Computed values

At the PBEsol on r2SCAN geometries level, the recoil ejection of Cl from the surface of initially bare TiN(111), ending in Ti, then modified (N replaced by 3 Cl: 1.1 per nm²) (outermost surface Cl, 3-fold coordinated to Ti, kicked straight out along the normal, lateral cell area 0.93 nm², 0 K) (remark: not checked against measurements) shows a frozen-geometry removal energy E_rem of neutral Cl of 5.37 eV. At the RPBE on r2SCAN geometries level, the recoil ejection of SO2 from the surface of monolayer of MoS2, then modified (S replaced by 2 O: 2.9 per nm²) (kick along the outward normal to the group SO2 as a whole with ligands that it shared with its neighbours, which has 1 S-O and 1 O-Mo bonds to the surface and whose S lies 0.87 Å below the highest atom, 1.40 nm² cell at 0 K) (remark: not checked against measurements) shows a single-point removal energy of neutral SO2 with no geometry optimization of 1.85 eV. According to RPBE on r2SCAN geometries, the recoil ejection of N from the surface of GaN(0001), with OH on three in four of the top Ga atoms and H2O on the rest (kick along the outward normal to the N atom, which has 4 N-Ga bonds to the surface and lies 2.95 Å below the highest atom, 1.05 nm² cell at 0 K) (remark: not checked against measurements) has a frozen-geometry removal energy E_rem of neutral N of 8.16 eV. According to PBEsol on r2SCAN geometries, the recoil ejection of N from the surface of clean Mo(100) + 2.5 N/nm² (outermost surface N, 5-fold coordinated to Mo, kicked straight out along the normal, lateral cell area 0.79 nm², 0 K) (remark: the same calculation in r2SCAN missed its lab check on differences between elements' cohesive energies) has a frozen-geometry removal energy E_rem of neutral N of 8.41 eV. According to r2SCAN+rVV10 on r2SCAN geometries, the recoil ejection of SiH2 from the surface of initially bare Si(100), with buckled dimers (p(2×2)), then modified (added HBr: 5.1 per nm²) (kick along the outward normal to the group SiH2 as a whole, which has 2 Si-Si bonds to the surface and whose Si lies 2.05 Å below the highest atom, 1.18 nm² cell at 0 K) (remark: the same calculation in r2SCAN missed its lab check on differences between elements' cohesive energies) has a single-point removal energy of neutral SiH2 with no geometry optimization of 5.39 eV. At the HSE06 on r2SCAN geometries level, the recoil ejection of Cl from the surface of α-Al2O3(0001) slab with O exchanged for 2 Cl at a density of 2.9 per nm², starting from the clean surface (primary knock-on atom Cl, 0.24 Å deeper than the outermost atom, 2 Cl–Al bonds to the slab, directed along the normal toward vacuum, 1.37 nm² cell, 0 K) (remark: not checked against measurements) shows a frozen-geometry removal energy E_rem of neutral Cl of 5.61 eV. At the r2SCAN+rVV10 on r2SCAN geometries level, the recoil ejection of GaF from the surface of clean amorphous InGaZnO4 after replacing O with 2 F at 3.4 nm⁻² (kick along the outward normal to the group GaF as a whole with ligands that it shared with its neighbours, which has 2 Ga-O, 2 Ga-F and 1 F-Zn bonds to the surface and whose Ga lies 1.52 Å below the highest atom, 1.16 nm² cell at 0 K) (remark: not checked against measurements; a learned potential made the glass) shows a single-point removal energy of neutral GaF with no geometry optimization of 10.16 eV. At the r2SCAN+rVV10 on r2SCAN geometries level, the recoil ejection of AlF from the surface of clean Al(100) + 12.6 F/nm² (kick along the outward normal to the group AlF as a whole with ligands that it shared with its neighbours, which has 5 Al-F, 2 Al-Al and 1 F-Al bonds to the surface and whose Al lies 1.16 Å below the highest atom, 1.27 nm² cell at 0 K) (remark: the same calculation in r2SCAN missed its lab check on differences between elements' cohesive energies) shows a single-point removal energy of neutral AlF with no geometry optimization of 9.96 eV. According to r²SCAN, the recoil ejection of Si(OH)2 from the surface of amorphous SiO2 with 2.1 OSiMe3/nm² and 2.1 OH/nm² (recoil group: whole Si(OH)2, direction: outward normal, Si-O bonds to surface: 2, depth of group's Si below highest atom: 4.83 Å, cell: 1.45 nm², temperature: 0 K) (remark: not checked against measurements; a learned potential made the glass) has a single-point removal energy of neutral Si(OH)2 with no geometry optimization of 10.87 eV. At the RPBE on r2SCAN geometries level, the recoil ejection of HfF from the surface of initially bare amorphous HfO2, then modified (O replaced by 2 F: 2.5 per nm²) (kick along the outward normal to the group HfF as a whole, which has 2 Hf-O and 2 Hf-F bonds to the surface and whose Hf lies 1.83 Å below the highest atom, 1.19 nm² cell at 0 K) (remark: not checked against measurements; a learned potential made the glass) shows a single-point removal energy of neutral HfF with no geometry optimization of 17.45 eV. According to PBEsol on r2SCAN geometries, the recoil ejection of Ti from the surface of bare rutile-type TiO2(110) (primary knock-on atom Ti, 1.44 Å deeper than the outermost atom, 5 Ti–O bonds to the slab, directed along the normal toward vacuum, 1.15 nm² cell, 0 K) (remark: not checked against measurements; the free atom's calculated spin isn't the real one's) has a frozen-geometry removal energy E_rem of neutral Ti of 21.26 eV. According to RPBE on r2SCAN geometries, the recoil ejection of NH from the surface of initially bare β-Si3N4(10-10), then modified (added HF: 0.8 per nm²) (kick along the outward normal to the group NH as a whole, which has 2 N-Si bonds to the surface and whose N lies 2.06 Å below the highest atom, 1.32 nm² cell at 0 K) (remark: not checked against measurements) has a single-point removal energy of neutral NH with no geometry optimization of 6.30 eV.